compound; space group; case; functional; m_e* [m0]
Cd₄HfO₈Sn; P2/m; at 7.5 GPa; TPSS; 0.20